First-principles data

reaction Ru(dmbd)* → Ru(CH3C(CH)C(CH2)CH3)* + H* on Ru(10-11), dmbd: 2,3-dimethylbutadiene
functional: optB88-vdW//rev-vdW-DF2
remark: this method puts whole depositions too far uphill
reaction energy for separately adsorbed reactants and products: -0.21 eV